Computed values

| crystal | system | functional | remark | result |
|---|---|---|---|---|
| Rh(1,5-cyclooctadiene)* + O* → Rh* + cyclo[CH(O)CH2CH2CHCHCH2CH2CH]* on the Rh(100) surface | cod: 1,5-cyclooctadiene | harmonic transition-state theory on r2SCAN+rVV10//rev-vdW-DF2 | the same calculation in rev-vdW-DF2 missed its lab check on barriers; the saddle is only one stage's, and another may be higher; DFT didn't follow the whole path | log10 of the forward rate constant in s⁻¹ (200 °C, per site at unit coverages) -8.7; log10 of the forward rate constant in s⁻¹ (300 °C, per site at unit coverages) -5.2; log10 of the forward rate constant in s⁻¹ (400 °C, per site at unit coverages) -2.7; log10 of the backward rate constant in s⁻¹ (300 °C, per site at unit coverages) 0.9 |
| reaction MoH2Cp2* + O* → MoH2(cyclo[CCHCHCHCH])(Cp)* + OH* on Mo(321) precovered with 10.8 O per nm² | cell cross-section 1.67 nm^2 | harmonic transition-state theory on r2SCAN+rVV10//rev-vdW-DF2 | the same calculation in rev-vdW-DF2 missed its lab check on clean surfaces' barriers; an adsorbate's ring lies on the surface, and has nearly left its metal; an adsorbed state may be short-lived; it may split as it lands; the barrier may be far too high, as the path may not begin at the reactant's lowest pose; may be too fast, as any rise to the separated fragments isn't counted | log10 of the forward rate constant in s⁻¹ (200 °C, per site at unit coverages) -9.8; log10 of the forward rate constant in s⁻¹ (300 °C, per site at unit coverages) -5.8; log10 of the forward rate constant in s⁻¹ (400 °C, per site at unit coverages) -2.9 |
| the reaction Ru(cymene)(chd)* → Ru(cymene)* + chd* on Ru(0001) precovered with 7.5 O per nm² | 1.59 nm² cell, chd: 1,3-cyclohexadiene, cymene: p-cymene | harmonic transition-state theory on rev-vdW-DF2 | this method missed its lab check on clean surfaces' barriers; includes a transfer of charge that depends on the cell, and is probably overstated; the path may rise further; only an estimate, as no saddle converged; may be too fast, as any rise to the separated fragments isn't counted | log10 of the forward rate constant in s⁻¹ (200 °C) 2.4; log10 of the forward rate constant in s⁻¹ (300 °C) 4.1; log10 of the forward rate constant in s⁻¹ (400 °C) 5.4 |